{"formula": "LiCrCoIO6", "sg": "R3", "xc": "RPA@r2SCAN", "remark": "doubtful: it includes the strain energy of another functional's geometry", "ΔE_f [eV/atom]": -1.19}
{"formula": "ordered InP₀.₂₅Sb₀.₇₅", "sg": "R3m", "xc": "SG4", "remark": "doubtful: it includes the strain energy of another functional's geometry", "ΔE_f [eV/atom]": -0.01}
{"formula": "BaP₂Sb", "sg": "C2/m", "xc": "MACE-MPA-0 (machine-learned potential)", "ΔE_f [eV/atom]": -0.57}
{"formula": "AlAuSr₂", "sg": "R3m", "xc": "GGA-PBEsol", "ΔE_f [eV/atom]": -0.46}